DFT results

Within rev-vdW-DF2, CH3CH2CH* dissociation to CH3CH2C* + H* over Si-terminated TiSi(210) (lattice constants b < c < a) (remark: this method missed its lab check) is found to have an activation energy (E_a) relative to the adsorbed reactant state of 0.92 eV.

the reaction cyclo[CH(SiI2)CHCHCHCH]* → (Cp)* + SiI2* on Si-terminated CoSi2(111) was studied in RPBE//rev-vdW-DF2, where its activation energy (E_a) relative to the adsorbed reactant state equals 0.36 eV.

the loss of one F atom from adsorbed SiH2F2 to the Mo(110) surface, leaving SiH2F* and F* was studied in r2SCAN+rVV10//rev-vdW-DF2 (remark: the same calculation in rev-vdW-DF2 missed its lab check; it probably has a faster way to split), where its activation energy (E_a) relative to the adsorbed reactant state equals 0.55 eV and its transition-state energy relative to the gas-phase reactant equals -1.88 eV.

Al–I bond cleavage (Al(CH3CH(CH2)CH3)3I* → Al(CH3CH(CH2)CH3)3* + I*) on the Al termination of γ-TiAl(110) was studied in optB88-vdW//rev-vdW-DF2 (remark: the same calculation in rev-vdW-DF2 missed its lab check), where its activation energy (E_a) relative to the adsorbed reactant state equals 0.21 eV.

Within optB88-vdW//rev-vdW-DF2, AlFI* → AlF* + I* on Al/Rh-terminated RhAl(110) (remark: the same calculation in rev-vdW-DF2 missed its lab check; a pose with a barely broken bond is lower; DFT didn't follow the whole path) is found to have an activation energy (E_a) relative to the adsorbed reactant state of 0.03 eV.

the reaction CH3N* → CH3* + N* on Ru(10-11) was studied in optB88-vdW//rev-vdW-DF2 (remark: the same calculation in rev-vdW-DF2 missed its lab check), where its activation energy (E_a) relative to the adsorbed reactant state equals 1.70 eV.

Within r2SCAN+rVV10//rev-vdW-DF2, the reaction Ir(C2H5)(CO)3* → Ir(CO)3* + C2H5* on Ir(111) (remark: the same calculation in rev-vdW-DF2 missed its lab check; a ligand is bound by another atom than usual; the barrier may be far too high, as the path may not begin at the reactant's lowest pose) is found to have an activation energy (E_a) relative to the adsorbed reactant state of 1.52 eV.

Within RPBE//rev-vdW-DF2, the elementary step SiHBr2* + * → SiBr2* + H* on tetragonal MoSi2(112) with Si termination is found to have an activation energy (E_a) relative to the adsorbed reactant state of 0.61 eV.

Within RPBE//rev-vdW-DF2, the RuCl(CO)3_ads → RuCl(CO)2_ads + CO_ads step on the Ru/Si-terminated surface of CsCl-type RuSi(110) (remark: the saddle has no imaginary mode on a rigid slab) is found to have an activation energy (E_a) relative to the adsorbed reactant state of 0.15 eV.

Within rev-vdW-DF2, the fragmentation of SiH2N(C(CH3)(NCH(CH3)2))(CH(CH3)2) adsorbed on Cu(111) into the surface species SiH2 and N,N'-diisopropylacetamidinate (iPr-amd: N,N'-diisopropylacetamidinate) (remark: this method missed its lab check) is found to have an activation energy (E_a) relative to the adsorbed reactant state of 0.77 eV.

Ti(NH2)I* → Ti(NH2)* + I* on N/Ti-terminated TiN(100) was studied in optB88-vdW//rev-vdW-DF2 (remark: the same calculation in rev-vdW-DF2 missed its lab check; the top lies below the separated reactants or products), where its activation energy (E_a) relative to the adsorbed reactant state equals 1.28 eV.

dissociation of adsorbed HI into H* and I* on Rh(111) at an I precoverage of 6.0 nm⁻² (1.01 nm² cell) was studied in rev-vdW-DF2 (remark: this method missed its lab check on clean surfaces' barriers; the saddle is mainly another motion than the bond's breaking), where its activation energy (E_a) relative to the adsorbed reactant state equals 0.18 eV and its activation energy of the reverse reaction from the separately adsorbed products equals 1.11 eV.

the elementary step CNH2* + * → CNH* + H* on tetragonal WSi2(112) with Si termination was studied in optB88-vdW//rev-vdW-DF2 (remark: the same calculation in rev-vdW-DF2 missed its lab check; the surface itself rearranges), where its activation energy (E_a) relative to the adsorbed reactant state equals 1.04 eV.

Within r2SCAN+rVV10//rev-vdW-DF2, CHCHC* → C2H2* + C* on Pt(111) (remark: the same calculation in rev-vdW-DF2 missed its lab check) is found to have an activation energy (E_a) relative to the adsorbed reactant state of 1.37 eV.

Within rev-vdW-DF2, the reaction SiCl2F2* → SiClF2* + Cl* on Si-terminated IrSi(011) (axes b < a < c) (remark: this method missed its lab check) is found to have an activation energy (E_a) relative to the adsorbed reactant state of 0.70 eV and a transition-state energy relative to the gas-phase reactant of 0.32 eV.

Within optB88-vdW//rev-vdW-DF2, dissociation of adsorbed Si2Cl6 into 2 adsorbed SiCl3 on the Ni/Si-terminated NiSi(111) surface (remark: the same calculation in rev-vdW-DF2 missed its lab check; only an estimate, as no saddle converged) is found to have an activation energy (E_a) relative to the adsorbed reactant state of 0.76 eV and a transition-state energy relative to the gas-phase reactant of 0.06 eV.

the reaction Ni(cyclo[C(CHCH3)CHCHCHCH])(EtCp)* → Ni(EtCp)* + cyclo[C(CHCH3)CHCHCHCH]* on Ni(111) was studied in rev-vdW-DF2 (remark: this method missed its lab check), where its activation energy (E_a) relative to the adsorbed reactant state equals 0.38 eV.

the reaction Cu(iPr-amd)* → Cu* + iPr-amd* on Al-terminated θ-CuAl2(001) (iPr-amd: N,N'-diisopropylacetamidinate) was studied in RPBE//rev-vdW-DF2 (remark: the saddle has no imaginary mode on a rigid slab), where its activation energy (E_a) relative to the adsorbed reactant state equals 0.77 eV and its transition-state energy relative to the gas-phase reactant equals -2.10 eV.

Within r2SCAN+rVV10//rev-vdW-DF2, the reaction CH3OH* → CH3* + OH* on Si-terminated C54-TiSi2(111) (remark: the same calculation in rev-vdW-DF2 missed its lab check; a structure isn't fully relaxed) is found to have an activation energy (E_a) relative to the adsorbed reactant state of 0.93 eV and a transition-state energy relative to the gas-phase reactant of 0.37 eV.

Within r2SCAN+rVV10//rev-vdW-DF2, the reaction Mo((CH3)3CN)2(N(CH3)2)2* → Mo(CH3C(CH2)(CH3)N)((CH3)3CN)(N(CH3)2)2* + H* on Si-terminated Mo3Si(110) (remark: the same calculation in rev-vdW-DF2 missed its lab check) is found to have an activation energy (E_a) relative to the adsorbed reactant state of 1.66 eV and a transition-state energy relative to the gas-phase reactant of -1.73 eV.

the reaction Al(N(CH3)2)(CH3)2* → Al(N(CH3)2)(CH3)* + CH3* on Al/Sc-terminated Al3Sc(111) was studied in rev-vdW-DF2 (remark: this method missed its lab check), where its activation energy (E_a) relative to the adsorbed reactant state equals 0.53 eV and its transition-state energy relative to the gas-phase reactant equals -1.12 eV.

the fragmentation of surface-bound MoO(NH)Cl3 into surface-bound MoOCl3 and NH on the (001) face of beta-Mo2N terminated by molybdenum and nitrogen was studied in rev-vdW-DF2 (remark: this method missed its lab check), where its activation energy (E_a) relative to the adsorbed reactant state equals 1.08 eV.

Within r2SCAN+rVV10//rev-vdW-DF2, the reaction CH3C(C)N* → CH3CC* + N* on Co(0001) (remark: the same calculation in rev-vdW-DF2 missed its lab check) is found to have an activation energy (E_a) relative to the adsorbed reactant state of 1.08 eV.

Within rev-vdW-DF2, the reaction AlH(CH3)* → Al(CH3)* + H* on Al-terminated Al3Ti(110) (remark: this method missed its lab check) is found to have an activation energy (E_a) relative to the adsorbed reactant state of 0.29 eV.

Within optB88-vdW//rev-vdW-DF2, the reaction Co(PF2)(PF3)* → Co(PF3)* + PF2* on Al/Co-terminated CoAl(110) (remark: the same calculation in rev-vdW-DF2 missed its lab check; an earlier saddle may be higher) is found to have an activation energy (E_a) relative to the adsorbed reactant state of 0.70 eV.

Within RPBE//rev-vdW-DF2, the surface reaction Ta(NH2)F3(ads) → Ta(HF)(NH)F2(ads) on N-terminated ε-TaN(10-11) is found to have an activation energy (E_a) relative to the adsorbed reactant state of 1.80 eV.

Within optB88-vdW//rev-vdW-DF2, Cl elimination from adsorbed cyclo[C(CH2CH3)(SiCl)CHCHCHCH] to adsorbed cyclo[C(CH2CH3)(Si)CHCHCHCH] plus adsorbed Cl on the Si-terminated NiSi2(111) surface (remark: the same calculation in rev-vdW-DF2 missed its lab check) is found to have an activation energy (E_a) relative to the adsorbed reactant state of 0.93 eV.